Computed values

| Compound | Symmetry | System | Method | Remark | ω_max(Γ) [1/cm] |
|---|---|---|---|---|---|
| PbSnO₃ | Cmcm | - | HISS | without LO-TO splitting | 678 |
| ZrMoC₂ | R3m | - | DFT (r2SCAN) | without LO-TO splitting | 699 |
| KTlIn₂Cl₄ | P2/m | - | DFT-PBEsol | without LO-TO splitting | 152 |
| TaNiAl₂ | P4/mmm | - | PET-OMat-S (machine-learned potential) | without LO-TO splitting | 347 |
| Ni₂Ag₃ | R-3m | - | DFT-PBEsol | without LO-TO splitting | 242 |
| CaAlLaGa | F-43m | - | DFT-PBEsol | without LO-TO splitting | 215 |
| VPtNi | P-6m2 | - | DFT-PBEsol | without LO-TO splitting | 290 |
| YSc₂AlN₄ | R-3m | - | DFT (r2SCAN) | without LO-TO splitting | 686 |
| Ag₄Al | C2/m | - | DFT-PBEsol | without LO-TO splitting | 207 |
| LaHgAsO | P4/nmm | - | SevenNet-0 (machine-learned potential) | without LO-TO splitting | 390 |
| Ga4Al3NAs6 | R3m | on the lattice of Ga4Al3NP6 | PET-MAD-S 1.6 (machine-learned potential) | without LO-TO splitting | 650 |
| SrTe₂ | I4/mcm | - | PET-OMAD-S (machine-learned potential) | without LO-TO splitting | 176 |
| Sr₂Ru₄Si₃Ge | Amm2 | at 5 GPa | DFT (r2SCAN) | without LO-TO splitting | 425 |
| Cd₃SnS₃Te | R3m | - | DFT (r2SCAN) | without LO-TO splitting | 264 |
| V₅Si | R-3m | constrained to the Ti₅Si lattice | SevenNet-0 (machine-learned potential) | doubtful: a control may not isolate what it is meant to, or may not be quite as described; without LO-TO splitting | 239 |
| SnGe₃Si₆ | I-4m2 | under uniaxial strain of -1% in the [110] direction | DFT-PBEsol | without LO-TO splitting | 469 |